Palladium at the silicon position in beta-Si₃N₄ (net spin 2 μB at charge 0 and 3 μB at charge -1) was studied in hybrid DFT (HSE06) (remark: the spin is unsure), where its (-/0) thermodynamic transition level above the valence band edge equals 1.44 eV and its (-/0) thermodynamic transition level below the conduction band edge equals 4.33 eV. Within hybrid DFT (HSE06), phosphorus at the strontium position in cubic SrTiO₃ (Pm3̄m) (remark: the host's gap is unsure) is found to have a (+/3+) thermodynamic transition level above the valence band edge of 2.62 eV and a (+/3+) thermodynamic transition level below the conduction band edge of 0.71 eV. Within r2SCAN with HSE06 band edges, Ta on Hf's site in HfZrO4 (P21) (an ordered alloy) (remark: spin-orbit coupling matters here, and is left out; less sure for a partly filled d or f shell; a charge may not be stable; the host's gap may be too narrow; this method missed its lab check) is found to have a (-/0) thermodynamic transition level above the valence band edge of 4.91 eV, a (-/0) thermodynamic transition level below the conduction band edge of 0.80 eV, a (2-/-) thermodynamic transition level above the valence band edge of 5.00 eV, a (2-/-) thermodynamic transition level below the conduction band edge of 0.71 eV, a (3-/2-) thermodynamic transition level above the valence band edge of 5.03 eV and a (3-/2-) thermodynamic transition level below the conduction band edge of 0.68 eV. A carbon–fluorine defect pair (C_O–F_O) in o-HfO₂ (Pca2₁) (in its lowest form at each charge) was studied in hybrid DFT (HSE06) (remark: its two charges lie on unlike sites or axes; not checked against measurements), where its (-/+) thermodynamic transition level above the valence band edge equals 2.92 eV, its dε(+1/-1)/dP, referenced to the VBM equals 0 meV/GPa and its linear pressure coefficient of E_CBM − ε(+1/-1) equals 8 meV/GPa. Titanium at the germanium position in α-GeSe (Pnma) was studied in r2SCAN+rVV10 with HSE06 band edges (remark: less sure for a partly filled d or f shell; a charge may not be stable; this method missed its lab check), where its (+/2+) thermodynamic transition level above the valence band edge equals 0.18 eV, its (+/2+) thermodynamic transition level below the conduction band edge equals 1.17 eV, its (-/0) thermodynamic transition level above the valence band edge equals 1.17 eV, its (-/0) thermodynamic transition level below the conduction band edge equals 0.19 eV, its (2-/-) thermodynamic transition level above the valence band edge equals 1.24 eV and its (2-/-) thermodynamic transition level below the conduction band edge equals 0.11 eV. vanadium on Hf's site in free-standing monolayer 1T-HfSe2 was studied in dielectric-dependent range-separated hybrid r2SCAN (remark: a shallow level, mostly set by the cell's size; depends on the cell's size; such values missed their lab check), where its (-/0) thermodynamic transition level above the valence band edge equals 0.54 eV, its (-/0) thermodynamic transition level below the conduction band edge equals 1.51 eV and its vacuum-referenced (0/-1) charge transition level equals -5.95 eV. Within DD-RSH-CAM, zinc at the lead position in rhombohedral Pb₂ZrTiO₆ (R3m) (on the 3a site with 9 O neighbours at a mean 2.77 Å) (remark: the carriers may be the host's own; a charge may not be stable) is found to have a (2-/0) thermodynamic transition level above the valence band edge of 3.68 eV and a (2-/0) thermodynamic transition level below the conduction band edge of 0.71 eV. In the lab, CdS (P63mc) shows a defect level above the valence band of 0.78 eV (for P, deep acceptor, substitutional) and a defect level above the valence band of 120 meV (for P, acceptor, shallower of two levels). P on S's site in wurtzite CdS (P63mc) was studied in DD-RSH-CAM (remark: a charge may not be stable; this method missed its lab check), where its (3+/4+) thermodynamic transition level above the valence band edge equals 0.09 eV, its (3+/4+) thermodynamic transition level below the conduction band edge equals 2.72 eV, its (0/+) thermodynamic transition level above the valence band edge equals 0.97 eV, its (0/+) thermodynamic transition level below the conduction band edge equals 1.84 eV, its (-/0) thermodynamic transition level above the valence band edge equals 1.20 eV and its (-/0) thermodynamic transition level below the conduction band edge equals 1.61 eV. Lithium at the silicon position in zinc-blende SiC was studied in hybrid DFT (HSE06), where its (0/+) thermodynamic transition level above the valence band edge equals 0.36 eV, its (0/+) thermodynamic transition level below the conduction band edge equals 1.87 eV, its (-/0) thermodynamic transition level above the valence band edge equals 1.22 eV, its (-/0) thermodynamic transition level below the conduction band edge equals 1.01 eV, its (2-/-) thermodynamic transition level above the valence band edge equals 1.69 eV and its (2-/-) thermodynamic transition level below the conduction band edge equals 0.54 eV. an adatom of F on free-standing monolayer 1T-SnS2 was studied in hybrid DFT (HSE06) (remark: the same atoms are lower as another defect; one charge is never the lowest in HSE06 (negative U); such values missed their lab check), where its (0/+) thermodynamic transition level above the valence band edge equals 1.58 eV, its (0/+) thermodynamic transition level below the conduction band edge equals 0.95 eV, its vacuum-referenced (+1/0) charge transition level equals -5.87 eV, its (-/0) thermodynamic transition level above the valence band edge equals 1.26 eV, its (-/0) thermodynamic transition level below the conduction band edge equals 1.26 eV and its vacuum-referenced (0/-1) charge transition level equals -6.18 eV. Within r2SCAN with HSE06 band edges, manganese at the aluminum position in AlAs (remark: less sure for a partly filled d or f shell; this method missed its lab check) is found to have a (-/0) thermodynamic transition level above the valence band edge of 0.71 eV and a (-/0) thermodynamic transition level below the conduction band edge of 1.38 eV. CH-substituted 1T-PtSe₂ single layer, CH on the Se sublattice, free-standing was studied in hybrid DFT (HSE06) (remark: a charge is only barely stable; such values missed their lab check), where its (0/+) thermodynamic transition level above the valence band edge equals 0.03 eV, its (0/+) thermodynamic transition level below the conduction band edge equals 1.95 eV and its vacuum-referenced (+1/0) charge transition level equals -6.11 eV.